Formula; Theory; E_form [eV atom⁻¹]
gadolinium zirconate pyrochlore; r²SCAN; -3.7